Task: estimate the r2SCAN+U result for orthorhombic Ac₂ZnNiO₅ [No. 46].
Answer: computed E_g^dir 3.06 eV

Q: What does PBE give for orthorhombic W₂Ru₅SnB₂ [No. 65]?
A: The formation energy from the elements is -0.08 eV/atom.

Task: estimate the r2SCAN result for CdZnNCl [Pnma].
Answer: formation energy from the elements -0.49 eV/atom

Task: estimate the an optimally tuned hybrid (PBE-based, with a spin-orbit correction) result for rhombohedral NaInS₂ [No. 166].
Answer: computed E_g^dir − E_g (optimally tuned hybrid) 0.23 eV